Computed values

IrCoMoGe in F-43m, No. 216 by DFT-PBEsol → C44 107.3 GPa, isotropic Poisson ratio (VRH) 0.387, longitudinal wave speed cL in a polycrystal 5.220 km s⁻¹, transverse wave speed cT in a polycrystalline solid 2.242 km s⁻¹, ΘD (elastic) 319.4 K
RuCo4Cu4 in I4/mmm by SevenNet-l3i5 (machine-learned potential) → C44 119.1 GPa, isotropic Poisson ratio (VRH) 0.360, longitudinal wave speed cL in a polycrystal 5.843 km s⁻¹, transverse wave speed cT in a polycrystalline solid 2.735 km s⁻¹, ΘD (elastic) 405.4 K
ZrNi5Ag2 in I4/mmm by EAM (force field) → C44 56.97 GPa, isotropic Poisson ratio (VRH) 0.349, longitudinal wave speed cL in a polycrystal 4.242 km s⁻¹, transverse wave speed cT in a polycrystalline solid 2.042 km s⁻¹, ΘD (elastic) 284.6 K
CuRbF6 in R-3, No. 148, lattice parameters set to CsCuF6 values by DFT-PBEsol → C44 3.87 GPa, isotropic Poisson ratio (VRH) 0.331, longitudinal wave speed cL in a polycrystal 1.759 km s⁻¹, transverse wave speed cT in a polycrystalline solid 0.885 km s⁻¹, ΘD (elastic) 115.8 K
ZrNbV2N4 in P4/mmm by PET-OMat-S (machine-learned potential) → C44 100.9 GPa, isotropic Poisson ratio (VRH) 0.269, longitudinal wave speed cL in a polycrystal 8.069 km s⁻¹, transverse wave speed cT in a polycrystalline solid 4.534 km s⁻¹, ΘD (elastic) 687.4 K
ordered KZn0.5Cd0.5As in P-4m2, No. 115 by PET-OMat-S (machine-learned potential) → C44 9.97 GPa, isotropic Poisson ratio (VRH) 0.268, longitudinal wave speed cL in a polycrystal 3.163 km s⁻¹, transverse wave speed cT in a polycrystalline solid 1.781 km s⁻¹, ΘD (elastic) 196.5 K
In3AlNAs3 in P3m1 by MACE-MPA-0 (machine-learned potential) → C44 22.35 GPa, isotropic Poisson ratio (VRH) 0.329, HV (empirical estimate) 3.929 GPa, longitudinal wave speed cL in a polycrystal 4.404 km s⁻¹, transverse wave speed cT in a polycrystalline solid 2.224 km s⁻¹, ΘD (elastic) 257.1 K
Al2LiIO6 in R3, No. 146 by PET-OMat-S (machine-learned potential) → C44 43.06 GPa, isotropic Poisson ratio (VRH) 0.282, longitudinal wave speed cL in a polycrystal 6.508 km s⁻¹, transverse wave speed cT in a polycrystalline solid 3.586 km s⁻¹, ΘD (elastic) 545.6 K
AlZnNiSc in F-43m, No. 216 by DFT-r2SCAN → C44 75.16 GPa, isotropic Poisson ratio (VRH) 0.305, longitudinal wave speed cL in a polycrystal 5.863 km s⁻¹, transverse wave speed cT in a polycrystalline solid 3.108 km s⁻¹, ΘD (elastic) 422.8 K
ordered In0.25Al0.75N in R3m, No. 160 by PET-OMAD-S (machine-learned potential) → C44 77.05 GPa, isotropic Poisson ratio (VRH) 0.277, HV (empirical estimate) 13.83 GPa, longitudinal wave speed cL in a polycrystal 8.143 km s⁻¹, transverse wave speed cT in a polycrystalline solid 4.523 km s⁻¹, ΘD (elastic) 661.2 K
SnBa5 in P4/mmm, No. 123, lattice parameters set to Ba5Ga values by DFT-PBEsol → C44 9.67 GPa, isotropic Poisson ratio (VRH) 0.238, longitudinal wave speed cL in a polycrystal 2.186 km s⁻¹, transverse wave speed cT in a polycrystalline solid 1.282 km s⁻¹, ΘD (elastic) 116.0 K
Bi3Cd4Cs in P4/mmm, No. 123 by PET-OMat-S (machine-learned potential) → C44 1.66 GPa, isotropic Poisson ratio (VRH) 0.431, longitudinal wave speed cL in a polycrystal 1.695 km s⁻¹, transverse wave speed cT in a polycrystalline solid 0.591 km s⁻¹, ΘD (elastic) 60.75 K
Zn4Pt5Ni in P4/mmm, No. 123 by MACE-MPA-0 (machine-learned potential) → C44 78.94 GPa, isotropic Poisson ratio (VRH) 0.335, longitudinal wave speed cL in a polycrystal 4.224 km s⁻¹, transverse wave speed cT in a polycrystalline solid 2.106 km s⁻¹, ΘD (elastic) 289.8 K
ZnSrAsH in R-3m, No. 166 by MACE-MPA-0 (machine-learned potential) → C44 38.27 GPa, isotropic Poisson ratio (VRH) 0.211, longitudinal wave speed cL in a polycrystal 4.617 km s⁻¹, transverse wave speed cT in a polycrystalline solid 2.793 km s⁻¹, ΘD (elastic) 337.0 K
ZnRh3La2 in R-3m, No. 166 by PET-MAD-S 1.6 (machine-learned potential) → C44 21.94 GPa, isotropic Poisson ratio (VRH) 0.363, longitudinal wave speed cL in a polycrystal 4.012 km s⁻¹, transverse wave speed cT in a polycrystalline solid 1.861 km s⁻¹, ΘD (elastic) 234.2 K
MgPb5Se3Te3 in P3m1, No. 156 by GFN1-xTB (tight binding) → C44 58.30 GPa, isotropic Poisson ratio (VRH) 0.328, longitudinal wave speed cL in a polycrystal 3.699 km s⁻¹, transverse wave speed cT in a polycrystalline solid 1.872 km s⁻¹, ΘD (elastic) 208.2 K
Cr5Au3 in P4/mmm by MACE-MPA-0 (machine-learned potential) → C44 85.45 GPa, isotropic Poisson ratio (VRH) 0.319, longitudinal wave speed cL in a polycrystal 3.967 km s⁻¹, transverse wave speed cT in a polycrystalline solid 2.045 km s⁻¹, ΘD (elastic) 271.4 K
Co2RhLiC in P4/mmm, No. 123 by SevenNet-0 (machine-learned potential) → C44 22.78 GPa, isotropic Poisson ratio (VRH) 0.357, longitudinal wave speed cL in a polycrystal 5.508 km s⁻¹, transverse wave speed cT in a polycrystalline solid 2.597 km s⁻¹, ΘD (elastic) 388.2 K
HgCaGe in P6_3/mmc, No. 194 by PET-OMat-S (machine-learned potential) → C44 26.56 GPa, isotropic Poisson ratio (VRH) 0.260, longitudinal wave speed cL in a polycrystal 3.207 km s⁻¹, transverse wave speed cT in a polycrystalline solid 1.826 km s⁻¹, ΘD (elastic) 207.6 K
Al3VTi4 in I4/mmm, No. 139, lattice parameters set to Ti4VGa3 values by DFT-PBEsol → C44 106.1 GPa, isotropic Poisson ratio (VRH) 0.331, longitudinal wave speed cL in a polycrystal 6.998 km s⁻¹, transverse wave speed cT in a polycrystalline solid 3.514 km s⁻¹, ΘD (elastic) 475.9 K
LiGeBiTe3 in P3m1 by GAM → C44 -7.69 GPa
W4Ta5 in P-3m1, No. 164 by PET-OMat-S (machine-learned potential) → C44 67.54 GPa, isotropic Poisson ratio (VRH) 0.371, longitudinal wave speed cL in a polycrystal 4.231 km s⁻¹, transverse wave speed cT in a polycrystalline solid 1.918 km s⁻¹, ΘD (elastic) 249.4 K
W5AlN6 in P3m1 by MACE-MPA-0 (machine-learned potential) → C44 56.16 GPa, isotropic Poisson ratio (VRH) 0.346, longitudinal wave speed cL in a polycrystal 4.855 km s⁻¹, transverse wave speed cT in a polycrystalline solid 2.354 km s⁻¹, ΘD (elastic) 347.8 K
Ta5V4 in I4/mmm, No. 139 by PET-OMat-S (machine-learned potential) → C44 25.53 GPa, isotropic Poisson ratio (VRH) 0.420, longitudinal wave speed cL in a polycrystal 4.143 km s⁻¹, transverse wave speed cT in a polycrystalline solid 1.539 km s⁻¹, ΘD (elastic) 205.4 K